{"formula": "CsRb2SiF7", "sg": "No. 127", "xc": "r2SCAN shifted to the HSE06 gap", "n_o(589 nm)": 1.45, "refractive index n_c at 589 nm": 1.46}
{"formula": "Na2LiNpBr6", "sg": "No. 146", "xc": "r2SCAN+rVV10 shifted to the HSE06 gap", "n_o(589 nm)": 1.76, "refractive index n_c at 589 nm": 1.79}
{"formula": "triclinic thallium antimony sulfide", "xc": "r2SCAN+rVV10 shifted to the HSE06 gap", "refractive index at 589 nm in a direction 13° from the b axis": 3.34, "refractive index (589 nm, nearly ⊥ bc plane)": 3.53, "refractive index n_c at 589 nm": 4.13}
{"formula": "KBeCmF6", "sg": "P21/m", "xc": "r2SCAN shifted to the HSE06 gap", "refractive index at 589 nm for light polarized at 52° to a": 1.47, "589 nm refractive index for polarization 29° off the c-axis": 1.47, "b-axis refractive index at 589 nm": 1.48}
{"formula": "CsYTe2", "sg": "No. 166", "xc": "r2SCAN+rVV10 shifted to the HSE06 gap", "n_o(589 nm)": 2.77, "refractive index n_c at 589 nm": 2.60}
{"formula": "K3GeO3(NH2)", "sg": "No. 2", "xc": "r2SCAN shifted to the HSE06 gap", "refractive index at 589 nm for light polarized at 33° to a": 1.64, "refractive index at 589 nm in a direction 18° from the b axis": 1.64, "589 nm refractive index for polarization 32° off the c-axis": 1.65}
{"formula": "Li3CoGa3O8", "sg": "R-3m", "xc": "r2SCAN+U shifted to the HSE06 gap", "n_o(589 nm)": 2.17, "refractive index n_c at 589 nm": 1.98}
{"formula": "PtGeS", "sg": "No. 29", "xc": "r2SCAN shifted to the HSE06 gap", "refractive index for 589 nm light polarised parallel to the a-axis": 5.09, "b-axis refractive index at 589 nm": 4.92, "refractive index n_c at 589 nm": 5.08}
{"formula": "C5H8ClN5O6", "sg": "No. 2", "xc": "r2SCAN+rVV10 shifted to the HSE06 gap", "refractive index at 589 nm for light polarized at 51° to a": 1.53, "refractive index at 589 nm in a direction 29° from the b axis": 1.85, "589 nm refractive index for polarization 39° off the c-axis": 2.03}
{"formula": "calcium selenate", "sg": "No. 63", "xc": "r2SCAN shifted to the HSE06 gap", "refractive index for 589 nm light polarised parallel to the a-axis": 1.71, "b-axis refractive index at 589 nm": 1.76, "refractive index n_c at 589 nm": 1.70}
{"formula": "C7H11CuI2N2", "sg": "C2/m", "xc": "r2SCAN+rVV10 shifted to the HSE06 gap", "b-axis refractive index at 589 nm": 1.81, "refractive index along a* (λ = 589 nm)": 1.98, "refractive index n_c at 589 nm": 2.02}
{"formula": "HgMn4Cl8", "sg": "C2/m", "xc": "r2SCAN+U shifted to the HSE06 gap", "589 nm refractive index for polarization 5° off the c-axis": 1.92, "refractive index (589 nm, nearly ⊥ bc plane)": 1.93, "b-axis refractive index at 589 nm": 2.00}